Formula, Space group, Case, Theory, Remark, Result
untwisted (0°) bilayer of SnSe2 atop ZrSe2 under in-plane interlayer translation from AbC AbC to AbC BcA, -, "sites lettered from the bottom, anions in capitals, strained to a common lattice", LDA, not checked against measurements, peak interlayer shear stress (out of AbC AbC stacking) 526 MPa
hydrogen-passivated germanium (001) surface with 2×1 periodicity, -, "reaction Si (second layer) + Ge (top layer) → Si (top layer) + Ge (second layer) (direct exchange between the top two layers; the two bonded atoms swap places directly, with no adatom or vacancy to help), 2.56 nm² cell", transition-state theory on RPBE//r2SCAN+rVV10, not checked against measurements, log10 of k in 1/s for the activated step at a temperature of 300 °C -8.0; log10 of k in 1/s for the activated step at a temperature of 400 °C -4.7; log10 of k in 1/s for the activated step at a temperature of 500 °C -2.2
Ir, Fm-3m, "free-standing 0.67 nm thick (111) film, 3 atomic layers, with 7.8 H atoms/nm² adsorbed in an ordered layer on the top face", PBEsol + non-self-consistent spin-orbit coupling on rescaled r2SCAN geometries, -, Fermi-level DOS normalized per conductor atom 1.09 states/(eV atom)
Au atom inserted into amorphous Zr61Ni39, -, "relaxed from the largest voids, mean over sites", r²SCAN, a learned potential made the glass, "Au Bader charge in the transition state for the lowest-barrier migration hop -1.75 e; volume of the Bader basin of Au at the easiest hop's saddle 26.4 Å3; μ(Au) at the saddle point, lowest-barrier hop 0.0 Bohr magnetons; NN distance of Au (saddle point, lowest-barrier hop) 2.51 angstrom"
amorphous oxide with a metal composition of In:Ga:Zn = 1:3:6, -, "O atom (bonded to 4 Zn; 3.81 Å from the defect) at interstitial H (charge +1; as a hydroxyl; nearest metals Zn at 2.5 Å, In at 2.5 Å, Zn at 2.8 Å, In at 2.8 Å and Zn at 2.8 Å)", r²SCAN, "not checked against measurements; a learned potential made the glass; without the cell's charged background, about 0.2 eV higher per unit of positive charge; with the core hole its sign may differ", "O 1s binding energy shift without final-state effects, relative to the O average in the defect-free film 0.17 eV; initial-state contribution to the O 1s binding energy shift, referenced to the same atom with no defect present -0.08 eV"
the gas-phase dissociative electron attachment e⁻ + BCl(OH) → BCl + OH⁻, -, -, CCSD(T)//ωB97X-D3(BJ), not checked against measurements, thermochemical threshold E_th(0 K) 2.70 eV
CO adsorbed on Mo(110), -, -, RPBE//rev-vdW-DF2, the same calculation in rev-vdW-DF2 missed its lab check on binding energies, free energy of adsorption with harmonic vibrational contributions at 200 °C and 10 Pa -0.31 eV; free energy of adsorption with harmonic vibrational contributions at 300 °C and 10 Pa -0.08 eV; free energy of adsorption with harmonic vibrational contributions at 400 °C and 10 Pa 0.15 eV
adsorbed SiHI2 on the Si-terminated (011) surface of MnP-type RhSi (axis convention b < a < c), -, -, r2SCAN+rVV10//rev-vdW-DF2, "the same calculation in rev-vdW-DF2 missed its lab check; some starts fell apart, so it may be short-lived", formation energy w.r.t. HI(g) + SiH4(g) + H2(g) -3.42 eV
a-Si3N4 with 4.3 NH2/nm² and 4.3 NH/nm², -, "reaction ZrCp(NMe2)3 → ZrC11H23N3* (in which the surface's N-Si bond parts; ZrCp(NMe2)3 = (cyclopentadienyl)tris(dimethylamido)zirconium), 1.16 nm² cell", rev-vdW-DF2//r2SCAN+rVV10, r2SCAN+rVV10 missed its lab check on barriers; its edge-sharing tetrahedra may be unusually reactive; one patch of a glass that a learned potential made; the slab has a lower form, activation barrier from the adsorbed state 1.64 eV; transition-state energy referenced to the reactants at infinite separation 0.66 eV
"HfO2(-111) (monoclinic, hydroxylated, terminal OH 2.3/nm², bridging OH 2.3/nm²)", -, "band of the torsion of OH bonded to Hf (the lower in wavenumber of 2 such; one mode per cell) at the reacting site after the step O-H* + HfI4 → O-HfI3* + HI, 1.3 nm² cell", rev-vdW-DF2, "not checked against measurements; the product may have lower forms; less sure, as it couples to atoms that were held", IR band intensity per simulation cell (electric field along the surface normal) 3.6 km/mol
the coincidence interface of RuAl(110) with Al-terminated α-Al2O3(0001), -, "matched at 8:5 surface cells, rotated by 0°, Al2O3 strained by 2.3% and 0.3%", r²SCAN, this method missed its lab check; an idealized interface; a lower structure may exist; the conductor's atoms have changed the termination; the work of separation splits a layer arbitrarily; the interface was relaxed in a higher electronic state, work of separation W_sep without interfacial atom transfer 2.54 J/m²
Ag(111)-supported Cu3 cluster, -, "lowest form found, unreacted with the surface", RPBE, the same calculation in r2SCAN+rVV10 missed its lab check, "cluster binding energy per atom vs. separated adatoms on the surface (positive = bound) 0.22 eV; E_(N−1) + E_1 − E_N (adsorbed clusters and isolated adatom) 0.47 eV; formation energy per atom with respect to bulk metal 0.87 eV; average binding energy per atom of the supported cluster, free-atom reference (positive = bound) 2.17 eV"
adsorbate-free Si(001)-(2x1), -, "band of the Si-Si stretch of Si bonded to three Cl and Si (mixed with the symmetric Si-Cl stretch of Cl bonded to Si; one mode per cell) at the reacting site after the step SiHCl3(g) → SiCl3* + H* (at the two atoms of one dimer (bare Si and bare Si)), 2.4 nm² cell", rev-vdW-DF2, the product may have lower forms, mean bond length ⟨r⟩ of the stretching bonds 2.344 angstrom
α-quartz silica, No. 154, "Zr_Si-H_i associate, charge 0, spin 1/2, about C1 symmetry, nucleus: Si with 4 O at 1.61 to 1.62 Å, 4.93 Å from the atom with the most spin", HSE06, this charge is never the stable one; the isotropic part lacks core polarization, isotropic hyperfine interaction with the ²⁹Si nucleus -18.2 MHz; A_dip(²⁹Si) (A∥ = A_iso + 2A_dip) -0.89 MHz
bare RuAl(110), -, "O atom (bonded to C; one of 2 alike) of intact adsorbed W(CO)6, coverage 1.00 per nm²", r2SCAN on r2SCAN+rVV10 geometries, "at best metastable, as a reacted form is lower; a charge-transfer final state, so the main line may lie higher", "O Bader charge (core-hole state, incl. hole charge) -0.72 e; extra electrons in the adsorbate's Bader volumes with the core hole relative to the ground state (overestimate of charge transfer) 0.87"
ZnO (P63mc) with Hf on 1.39% of the Zn sites (5.9×10²⁰ cm⁻³), -, "periodic array of neutral dopants, at the undoped r2SCAN lattice, no spin-orbit coupling", LAK on r2SCAN geometries, not checked against measurements, ΔE on doping of the lowest split VBM level -0.299 eV; VBM spectral weight (lowest split component) 17 %; shift caused by doping in the second lowest of the levels split from the top of the valence band 0.057 eV; spectral weight of the second-lowest sublevel of the split valence band edge 74 %
"I-covered Al(110) at a coverage of 13.3 I atoms/nm², starting from the clean surface", -, "reaction 1/2 I2(g) → I(surface), 0.90 nm² cell", r2SCAN+rVV10, "this method missed its lab check; a rebuilt layer, which a real surface needn't reach", mean energy of reaction for building up this coverage from zero -1.21 eV; average ΔE of reaction over the coverage range from 8.9 per nm² to the present coverage -0.54 eV
an isolated pair of neutral S and Pb atoms, -, "lowest electronic state found, classical scattering by the repulsive part of the potential, by centre-of-mass energy", scalar-relativistic LDA, not checked against measurements, cross section for momentum transfer at an energy of 100 eV 4.41 Å²; cross section for momentum transfer at an energy of 300 eV 2.73 Å²; cross section for momentum transfer at an energy of 1000 eV 1.48 Å²; cross section for momentum transfer at an energy of 3000 eV 0.750 Å²
reaction Ru(dmpd)2(g) + 14 NH3(g) → Ru(s) + 14 HCN(g) + 25 H2(g), -, "dmpd: 2,4-dimethylpentadienyl", ωB97M(2) with measured sublimation enthalpies, the same calculation in ωB97M-V missed its lab check, enthalpy of reaction at 298 K 25.44 eV
Al2Ca, No. 227, Al–Ca vacancy pair, PBEsol + transition-state theory with r2SCAN vibrations, the same calculation in r2SCAN missed its lab check on diffusion in compounds, "log₁₀ of the defect's own diffusivity (cm²/s, not multiplied by defect concentration) at 300 °C -8.8"
splitting of a free HfH4 molecule into neutral HfH3 and H fragments, -, -, B2GP-PLYP-D3(BJ)//ωB97X-D3(BJ), not checked against measurements, "bond strength (BDE, 0 K) 3.31 eV"
diamond-cubic Ge, Fd-3m, "interstitial H, net spin 1 μB at charge 0 and 0 μB at charge -1, in a metastable form at charge 0", DD-r2SCAN + one-dimensional multiphonon theory with HSE06 coupling, "one charge is never the lowest (negative U); from an extrapolated curve; other routes probably dominate; such values missed their lab check badly, and real capture can be far faster", σ_n(T = 300 K) for direct multiphonon capture of an electron at a defect of charge 0 8.4e-22 cm²
bimolecular gas-phase O-transfer step from WOCl4 + CO to WCl4 + CO2, -, -, transition-state theory with Eckart tunneling on PBE0-D3(BJ)//ωB97X-D3(BJ), "the same calculation in ωB97M-V missed its lab check on rates; part of the path wasn't followed, so the barrier may be higher; needs a change of spin, so may be far slower; a far lower saddle may exist; strong spin-orbit coupling is left out", common logarithm of the limiting high-pressure second-order rate constant in cm³/(molecule·s) at 100 °C via the singlet pathway -32.3; common logarithm of the limiting high-pressure second-order rate constant in cm³/(molecule·s) at 200 °C via the singlet pathway -28.4; common logarithm of the limiting high-pressure second-order rate constant in cm³/(molecule·s) at 300 °C via the singlet pathway -25.7; common logarithm of the limiting high-pressure second-order rate constant in cm³/(molecule·s) at 400 °C via the singlet pathway -23.9
pair of neutral Br and Y atoms in vacuum, -, "lowest electronic state found, spin-unrestricted", scalar-relativistic MP2, "less sure, as one determinant describes the pair poorly; unlike r2SCAN's", net number of unpaired spins at a separation of 1.2 Å 0.00